Within DD-r2SCANH, monoclinic ScIn2Al3N6 (Cm) is found to have a calculated largest spacing between adjacent energy levels near the Fermi level of 3.322 eV and a calculated HOMO-LUMO energy gap ΔEHL of 3.322 eV. V substituting for Y in Y3ScO6 (R-3) (1 in 12) was studied in HSE06, where its calculated largest spacing between adjacent energy levels near the Fermi level equals 3.668 eV, its calculated HOMO-LUMO energy gap ΔEHL equals 3.668 eV, its total spin moment per cell equals 2 μ_B and its maximum atom-resolved spin moment equals 1.689 μ_B.